Calculated properties

monoclinic Sr5La7Cu12O36 (space group C2), compare: mixture / LDA against the same mixture / ΔE_LDA vs. competing-phase mixture 16 meV/atom
YPd2Bi (space group Fm-3m), compare: mixture / LDA against the same mixture / ΔE_LDA vs. competing-phase mixture 96 meV/atom
hexagonal ZrTa6B14 (space group P6/m), compare: mixture / LDA against the same mixture / ΔE_LDA vs. competing-phase mixture 21 meV/atom
GaHf11N12 (space group P-6m2), compare: mixture / LDA against the same mixture / ΔE_LDA vs. competing-phase mixture 54 meV/atom
CaBeO2 (space group P3121), compare: mixture / LDA against the same mixture / ΔE_LDA vs. competing-phase mixture 31 meV/atom
tetragonal KRhP (space group P4/nmm), compare: mixture / LDA against the same mixture / ΔE_LDA vs. competing-phase mixture -26 meV/atom
WAl12 (space group Im-3), compare: mixture / LDA against the same mixture / ΔE_LDA vs. competing-phase mixture -2 meV/atom
orthorhombic LaCo2Ga8 (space group Pbam), compare: mixture / LDA against the same mixture / ΔE_LDA vs. competing-phase mixture -13 meV/atom